Computed values

| Compound | Case | Method | Remark | Isotropic ²⁹Si hyperfine coupling a [MHz] | Axial ²⁹Si hyperfine coupling b (A∥ = a + 2b) [MHz] |
|---|---|---|---|---|---|
| c-elemental silicon | point defect Co_Si, charge 0, spin 1/2, about C3v symmetry, nucleus: Si with 1 Co at 2.33 Å and 3 Si at 2.34 to 2.38 Å, 2.33 Å from the atom with the most spin, mean of 3 alike | PBEsol on HSE06 geometries | not fully relaxed; another electronic state than HSE06's; may be spin-contaminated; the isotropic part lacks core polarization | 8.24 | -1.03 |